Calculated properties

formula; symmetry; method; electronic dielectric permittivity εel (r2SCAN meta-GGA)
rhombohedral BaHfB2O6; R-3, No. 148; r2SCAN; 3.19
orthorhombic GaCdCuS3; C2221, No. 20; r2SCAN; 6.90
tetragonal ordered Zr0.75Ti0.25O2; I-42m, No. 121; r2SCAN; 5.25
monoclinic Ga5As3Se3; Cm, No. 8; r2SCAN; 9.17
kesterite SnBeCu2Se4; -; r2SCAN; 10.91
monoclinic AsSe2; P21, No. 4; r2SCAN; 10.21
monoclinic CdH4P2O4; C2/c, No. 15; r2SCAN; 2.75
AlSe; R3m; r2SCAN; 5.94